First-principles data

MACE-MPA-0 (machine-learned potential) predicts that trigonal Co6NiTa2Ti2 (P3m1) has a bulk modulus B0 of 205 GPa.
rev-vdW-DF2 predicts that TiMoS2Te2 (P-6m2) has a volume per atom of 21.6 Å^3/atom.